Crystal, Space group, System, Functional, Remark, Result
zinc oxide, -, "complex formed by a vacant O site and Zn-site Ga, total spin moment of 0 μB in the +3 charge state and 1 μB in the +2 charge state, with a metastable structure in the +3 charge state", r²SCAN + one-dimensional multiphonon theory with HSE06 coupling, "one charge is never the lowest (negative U); the pair isn't bound at some charges; from an extrapolated curve; near or past the s-wave limit, so it only shows fast capture; such values missed their lab check badly, and real capture can be far faster", direct multiphonon capture cross-section at 300 K (electron capture at charge +3) 1.7e-11 cm²
aluminum nitride, -, "Al-site Cr, μ_tot(q = +2) = 1 μB, μ_tot(q = +1) = 2 μB", HSE06 + one-dimensional multiphonon theory, "depends on where the coupling is taken; such values missed their lab check badly, and real capture can be far faster", direct multiphonon capture cross-section at 300 K (hole capture at charge +1) 2.8e-23 cm²; direct multiphonon capture cross-section at 150 K (hole capture at charge +1) 2.9e-24 cm²; direct multiphonon capture cross-section at 450 K (hole capture at charge +1) 1e-22 cm²; direct multiphonon capture coefficient at 300 K (hole capture at charge +1) 2.6e-16 cm³/s; activation energy of the capture cross-section near 300 K (hole capture at charge +1) 0.08 eV
baddeleyite-type hafnium oxide, -, "complex formed by O-site F and Hf-site Ba, O site with Hf coordination number 3 and average bond distance 2.08 Å, supercell moment 1 μB for charge -2, 0 μB for charge -3", HISS + one-dimensional multiphonon theory with HSE06 coupling, "it has rearranged away from the named sites; one charge is never the lowest (negative U); such values missed their lab check badly, and real capture can be far faster", direct multiphonon capture cross-section at 300 K (electron capture at charge -2) 6.1e-20 cm²
rutile tin dioxide, "P42/mnm, no. 136", "Sn-site Cu, μ_tot(q = -1) = 2 μB, μ_tot(q = -2) = 1 μB", DD-r²SCAN + one-dimensional multiphonon theory with HSE06 coupling, "depends on where the coupling is taken; such values missed their lab check badly, and real capture can be far faster", direct multiphonon capture cross-section at 300 K (electron capture at charge -1) 1.9e-20 cm²
rutile GeO2, P42/mnm, "Zn on Ge's site, net spin 3 μB at charge +1 and 2 μB at charge 0", HSE06 + one-dimensional multiphonon theory, "other routes probably dominate; such values missed their lab check badly, and real capture can be far faster", direct multiphonon capture cross-section at 300 K (hole capture at charge 0) 4.1e-23 cm²; direct multiphonon capture cross-section at 150 K (hole capture at charge 0) 2.3e-23 cm²; direct multiphonon capture cross-section at 450 K (hole capture at charge 0) 7.4e-23 cm²; direct multiphonon capture coefficient at 300 K (hole capture at charge 0) 4.2e-16 cm³/s; activation energy of the capture cross-section near 300 K (hole capture at charge 0) 0.04 eV
silicon, -, "complex formed by a substitutional Sn impurity and a substitutional Au impurity, μ_tot(q = 0) = 1 μB, μ_tot(q = -1) = 0 μB", r²SCAN + one-dimensional multiphonon theory with HSE06 coupling, "the carrier changes its orbital on the way; from an extrapolated curve; other routes probably dominate; such values missed their lab check badly, and real capture can be far faster", direct multiphonon capture cross-section at 300 K (hole capture at charge -1) 3.2e-20 cm²
gallium nitride, -, "complex formed by F at an interstitial site and Ga-site Li, μ_tot(q = 0) = 1 μB, μ_tot(q = -1) = 0 μB", HSE06 + one-dimensional multiphonon theory, "the same atoms are lower as another defect; such values missed their lab check badly, and real capture can be far faster", direct multiphonon capture cross-section at 300 K (electron capture at charge 0) 3.3e-22 cm²; direct multiphonon capture cross-section at 150 K (electron capture at charge 0) 3.8e-23 cm²; direct multiphonon capture cross-section at 450 K (electron capture at charge 0) 2.9e-21 cm²; direct multiphonon capture coefficient at 300 K (electron capture at charge 0) 8.6e-15 cm³/s; activation energy of the capture cross-section near 300 K (electron capture at charge 0) 0.12 eV
rutile TiO2, P42/mnm, "Co on Ti's site, net spin 4 μB at charge -1 and 3 μB at charge -2", HISS + one-dimensional multiphonon theory with HSE06 coupling, "the spin is unsure; depends on the cell's size; the host also self-traps holes; other routes probably dominate; depends on where the coupling is taken; such values missed their lab check badly, and real capture can be far faster", direct multiphonon capture cross-section at 300 K (hole capture at charge -2) 8.9e-20 cm²